DFT results

## Al<sub>4</sub>As<sub>2</sub>NP (Pmm2, #25), sulfur substituting for nitrogen, 1 in every 4 substituted
r²SCAN results
density of states within about 0.4 eV of the Fermi level: 0.088 states/eV per atom

## davemaoite (CaO<sub>3</sub>Si) (Pm-3m, #221), iron substituting for silicon, 1 in every 8 substituted
PBEsol results
remark: doubtful: the cell isn't fully relaxed
calculated widest gap near the Fermi level: 2.367 eV
calculated gap between filled and empty levels: 0.000 eV